Compound & Space group & System & Functional & Remark & Result \\
\hline
an adlayer of atomic H on Al/Cu-terminated θ-CuAl2(101) & - & 1.41 nm² cell & rev-vdW-DF2 & the surface itself rearranges; lies above a mixture of thinner and denser layers in rev-vdW-DF2 & work function (10.7 per nm²) 4.50 eV; mean Bader charge per adsorbate (10.7 per nm²) -0.69 e; work function (12.8 per nm²) 4.51 eV; mean Bader charge per adsorbate (12.8 per nm²) -0.69 e \\
Ru & P6_3/mmc, no. 194 & free-standing (0001) slab, 1.07 nm thick,, 5 layers of atoms, upper face decorated with ordered nitrogen adatoms at an areal density of 7.9 nm⁻² & r2SCAN & this method missed its lab check on elements' work functions & work function (mean of the top and bottom faces) 5.48 eV \\
pseudomorphic Zr on TiN(111) with 1 ML O in place of the next N layer & - & 2 ML thick & r2SCAN+rVV10 & an idealized termination & work function 4.38 eV; shortest distance from the first layer to substrate O 2.34 Å; magnitude of the top layer's Hirshfeld spin moment per atom 0.71 μB; top layer's d-band centre relative to the Fermi level 1.64 eV \\
CHC adlayer on the Al/Sc-terminated Al3Sc(111) surface & - & simulation cell of 1.16 nm² in the surface plane & rev-vdW-DF2 & the surface itself rearranges; at best metastable in rev-vdW-DF2; lies above a mixture of thinner and denser layers in rev-vdW-DF2; may be far too high, as forms that rebuild the surface were set aside & work function (7.7 per nm²) 3.88 eV \\
bare Cu(111) & - & inhibitor layer of methoxytrimethylsilane (bound by SiMe3(OMe) → SiC4H11O* + ½ H2), 1.48 nm² cell, 0.7 molecules per nm² & r2SCAN+rVV10 & this layer may not form & work function 4.10 eV \\
an adlayer of atomic P on Si-terminated CoSi2(111) & - & 1.12 nm² cell & rev-vdW-DF2 & - & work function (16.1 per nm²) 4.86 eV; mean Bader charge per adsorbate (16.1 per nm²) -0.17 e \\
an adlayer of CoCp on Co(0001) & - & 0.85 nm² cell & rev-vdW-DF2 & - & work function (1.2 per nm²) 4.43 eV; mean Bader charge per adsorbate (1.2 per nm²) 0.09 e; work function (3.5 per nm²) 4.01 eV; mean Bader charge per adsorbate (3.5 per nm²) -0.17 e; work function (4.7 per nm²) 3.94 eV; mean Bader charge per adsorbate (4.7 per nm²) -0.24 e \\
an adlayer of atomic C on Ni/Si-terminated NiSi(111) & - & 1.16 nm² cell & rev-vdW-DF2 & the surface itself rearranges & work function (10.4 per nm²) 4.84 eV; mean Bader charge per adsorbate (10.4 per nm²) -2.13 e \\
an adlayer of atomic N on Mo/N-terminated β-Mo2N(001) & - & 1.08 nm² cell & rev-vdW-DF2 & lies above a mixture of thinner and denser layers in rev-vdW-DF2 & work function (3.7 per nm²) 4.19 eV; mean Bader charge per adsorbate (3.7 per nm²) -1.36 e \\
Ir(111) slab with a CO adsorbate layer & - & simulation cell of 1.03 nm² in the surface plane & rev-vdW-DF2 & - & work function (1.0 per nm²) 5.81 eV; mean Bader charge per adsorbate (1.0 per nm²) -0.11 e; work function (3.9 per nm²) 5.99 eV; mean Bader charge per adsorbate (3.9 per nm²) -0.11 e; work function (5.8 per nm²) 6.11 eV; mean Bader charge per adsorbate (5.8 per nm²) -0.11 e \\
an adlayer of CHC on Si-terminated PtSi(011) (axes b < a < c) & - & 1.58 nm² cell & rev-vdW-DF2 & - & work function (0.6 per nm²) 4.83 eV; mean Bader charge per adsorbate (0.6 per nm²) -0.77 e; work function (2.5 per nm²) 4.29 eV; mean Bader charge per adsorbate (2.5 per nm²) -0.77 e; work function (5.1 per nm²) 3.76 eV; mean Bader charge per adsorbate (5.1 per nm²) -0.77 e \\
pseudomorphic Re film on W(110) & - & 3 ML thick & r2SCAN+rVV10 & - & work function 4.92 eV; shortest distance from the first layer to substrate W 2.70 Å; Bader charge per atom of the first layer -0.22 e; magnitude of the top layer's Hirshfeld spin moment per atom 0.00 μB; top layer's d-band centre relative to the Fermi level -0.68 eV \\
bare (110) face of tungsten & - & full inhibitor layer of trichloro(propyl)silane (bound by Si(nPr)Cl3 → SiC3H7* + 3 Cl*), 1.48 nm² supercell, coverage of 1.3 molecules/nm² & r2SCAN+rVV10 & - & work function 4.08 eV \\
an adlayer of CO on Al/Co-terminated CoAl(110) & - & 0.91 nm² cell & rev-vdW-DF2 & at best metastable in rev-vdW-DF2; a forced packing, past saturation; lies above a mixture of thinner and denser layers in rev-vdW-DF2 & work function (14.3 per nm²) 6.03 eV; mean Bader charge per adsorbate (14.3 per nm²) -0.37 e \\
TaP & I4_1md, no. 109 & free-standing (112) slab, 1.74 nm thick,, asymmetric slab of 16 atomic layers, Ta-terminated top surface & r2SCAN & this method missed its lab check on elements' work functions; magnetic here, unlike the bulk, perhaps spuriously & work function (mean of the top and bottom faces) 4.14 eV \\
pseudomorphic V on single-layer WS2 & - & 3 ML thick & r2SCAN+rVV10 & - & work function 3.40 eV; shortest distance from the first layer to substrate S 2.35 Å; Bader charge per atom of the first layer 0.62 e; magnitude of the top layer's Hirshfeld spin moment per atom 2.20 μB; top layer's d-band centre relative to the Fermi level 0.89 eV \\
an adlayer of (CH3)3CN on Si-terminated TaSi2(10-12) & - & 2.04 nm² cell & rev-vdW-DF2 & - & work function (0.5 per nm²) 4.61 eV; mean Bader charge per adsorbate (0.5 per nm²) -1.30 e; work function (1.0 per nm²) 4.31 eV; mean Bader charge per adsorbate (1.0 per nm²) -1.31 e; work function (1.5 per nm²) 4.12 eV; mean Bader charge per adsorbate (1.5 per nm²) -1.27 e \\
pseudomorphic Os on Ru(0001) & - & 3 monolayers & r2SCAN+rVV10 & - & work function 5.46 eV; shortest distance from the first layer to substrate Ru 2.67 Å; Bader charge per atom of the first layer -0.04 e; magnitude of the top layer's Hirshfeld spin moment per atom 0.00 μB; top layer's d-band centre relative to the Fermi level -1.81 eV \\
pseudomorphic Mo film on Ta(100) & - & 2 ML thick & r2SCAN+rVV10 & - & work function 3.91 eV; shortest distance from the first layer to substrate Ta 2.85 Å; Bader charge per atom of the first layer -0.20 e; magnitude of the top layer's Hirshfeld spin moment per atom 0.90 μB; top layer's d-band centre relative to the Fermi level -0.05 eV \\
Nb & Im-3m, no. 229 & freestanding 0.63-nm-diameter nanowire oriented along the [110] direction, 8 atoms per unit cell & RPBE on rescaled r2SCAN geometries & this method missed its lab check on elements' work functions & work function 3.49 eV \\
Ta & Im-3m, no. 229 & free-standing (110) slab, 0.7 nm thick,, 3 layers of atoms, upper face decorated with ordered nitrogen adatoms at an areal density of 6.5 nm⁻² & RPBE on rescaled r2SCAN geometries & this method missed its lab check on elements' work functions & work function (mean of the top and bottom faces) 4.50 eV \\
RuAl & Pm-3m, no. 221 & free-standing (100) slab, 0.75 nm thick,, 5 atomic layers, Al-terminated on both sides, ordered Cl adlayer of 5.6 atoms/nm² on the top surface & RPBE on rescaled r2SCAN geometries & this method missed its lab check on elements' work functions & work function (mean of the top and bottom faces) 4.54 eV \\
one Fe atom on free-standing graphene with a N-substituted C monovacancy (3 N atoms replacing the rim atoms) & - & adsorption site, 71-atom periodic sheet & r2SCAN+rVV10 & - & work function (on the atom's side) 3.68 eV \\
an adlayer of atomic Cl on Si-terminated tetragonal WSi2(112) & - & 1.24 nm² cell & rev-vdW-DF2 & - & work function (0.8 per nm²) 4.85 eV; mean Bader charge per adsorbate (0.8 per nm²) -0.74 e; work function (3.2 per nm²) 5.43 eV; mean Bader charge per adsorbate (3.2 per nm²) -0.72 e; work function (4.8 per nm²) 5.74 eV; mean Bader charge per adsorbate (4.8 per nm²) -0.71 e \\